Cd2Zn2S3Se (space group Fmm2, #42) was studied in PET-OMat-S (machine-learned potential), where its shear modulus (Hill average) equals 23.53 GPa, its Young's modulus (Hill average) equals 62.06 GPa and its Poisson's ratio (Hill average) equals 0.319.

Hf_{Zr} (next to 6 P) in Zr4P3S (space group R-3m, #166) (substitution level 1/16) was studied in optPBE-vdW (remark: doubtful: the cells may differ in a second way, such as a distortion that only some of them made, so their differences needn't come from the stated change), where its density of states within about 0.4 eV of the Fermi level equals 0.456 states/eV per atom.

Within PBEsol, Fe3Pt (space group Pm-3n, #223) is found to have a lattice constant a of 4.656 Å.

Hf_{Mo} in MgMoN2 (space group P6_3/mmc, #194) (substitution level 1/8) was studied in r2SCAN, where its lattice constant a equals 2.942 Å, its lattice constant c equals 10.50 Å, its mean distance from the doped site to its 6 nearest neighbours equals 2.170 Å and its change in volume per atom equals 1.982 %.

Fe_{Rh} in ScHfRhZn (space group F-43m, #216) (substitution level 1/8) was studied in HSE06 (remark: doubtful: it includes the strain energy of another functional's geometry), where its substitution energy equals 2.8 eV.

Within SOGGA, a neutral V-on-Ni antisite (next to 12 Ni) in VNi7 (space group Fm-3m) (32-atom cell, Ni-rich) is found to have a formation energy of -1.0 eV.

A neutral In-on-Ag antisite in Zr5AgIn3 (space group P63/mcm) (36-atom cell, from the pure elements) was studied in PET-OMAD-S (machine-learned potential), where its formation energy equals -0.7 eV.

Within LDA, Y6AgAuZn4 (space group I4/mmm, #139) is found to have a density of states within about 0.4 eV of the Fermi level of 0.806 states/eV per atom and an energy of mixing from Y3AgZn2 and Y3AuZn2 in the P4/mmm structure of -1.516 meV/atom.

Within PBEsol, Ti_{Nb} in NbNi2 (space group Fd-3m, #227) (substitution level 1/8) (remark: doubtful) is found to have a net spin moment of the cell of 3.438 μB and a largest spin moment on one atom of 0.252 μB.

Within PET-OMat-S (machine-learned potential), ScAuGa (space group P63/mmc) is found to have an elastic constant C44 of 34.27 GPa, a Poisson's ratio (Hill average) of 0.303, a longitudinal speed of sound in a polycrystal of 4.141 km/s, a transverse speed of sound in a polycrystal of 2.201 km/s and an elastic Debye temperature of 276.8 K.

Cd2Zn3S2Te3 (space group Cm, #8) was studied in PBEsol (remark: doubtful: the gap is so narrow that the bands may be crossed or inverted), where its theoretical band gap equals 0.0 eV.

Within TPSS, Ru substituting for Ir in IrNi2Zn4 (space group I4/mmm) (1 in 4) (remark: doubtful: it includes the strain energy of another functional's geometry) is found to have a substitution energy of 0.7 eV.